Calculated properties

| Compound | Space group | Functional | Result |
|---|---|---|---|
| CuAlHfS₄ | Imma | HSE06 + SOC | thermoelectric power of the undoped crystal at 600 K -318 μV K⁻¹; thermoelectric power of the undoped crystal at 900 K -190 μV K⁻¹ |
| ordered Bi₂Te₁.₅S₁.₅ | R3m | HSE06 + SOC | thermoelectric power of the undoped crystal at 300 K 11 μV K⁻¹; thermoelectric power of the undoped crystal at 600 K 0 μV K⁻¹; thermoelectric power of the undoped crystal at 900 K -17 μV K⁻¹ |